First-principles data

| crystal | space group | functional | average distance from the Pd site to its 12 nearest neighbors [Å] |
|---|---|---|---|
| monoclinic Fe2Co2Pd5Au3 | Cm, #8 | GGA-PBEsol | 2.719 |